Simulation summary

1. indium gallium aluminum arsenide In₂GaAlAs₄ (P3m1): r²SCAN+D4 calculated smallest direct gap 0.348 eV